Computed values

1. In₃Al₄As₄Sb₃ (Cm), neutral In_Sb (site 1 of 3), supercell of 42 atoms: optB86b-vdW (remark: doubtful: the moment doesn't fit the electron count, so bands are partly filled on this k-mesh) calculated energy gap between occupied and unoccupied states 0.000 eV